PET-OMat-S+D3(BJ) (machine-learned potential) predicts that ScInN2 (P3m1) has a lowest optical phonon frequency at Γ (imaginary shown as negative) of 120.1 1/cm, an average lattice thermal conductivity at 300 K of 59.58 W m-1 K-1, a κ_ph(300 K) perpendicular to the c axis of 67.26 W m-1 K-1, a κ_L along the c axis at 300 K of 44.23 W m-1 K-1 and a mean phonon thermal conductivity κ_ph at 300 K, excluding phonon-isotope scattering of 59.89 W m-1 K-1.